DFT results

Within r2SCAN, Nb on Zr's site next to interstitial H in monoclinic ZrO2 [P21/c] (charge 0, C1 symmetry) is found to have a H–Nb bond length at the defect of 1.715 Å and a total spin moment m_spin of 0 Bohr magnetons.
Nb at the Hf position paired with interstitial H in monoclinic hafnium oxide (charge 0, C1 symmetry) was studied in HSE06 at r2SCAN's lattice, where its H–Nb bond length at the defect equals 1.690 Å.